DFT results

Q: What does RPBE//rev-vdW-DF2 give for the reaction acac* + HI* → Hacac* + I* on Cu(111) (Hacac: acetylacetone (enol), acac: acetylacetonate) (remark: no saddle, as the path falls straight to the products)?
A: The proposed-path barrier height with the reactants adsorbed far apart as the zero of energy is 0.36 eV.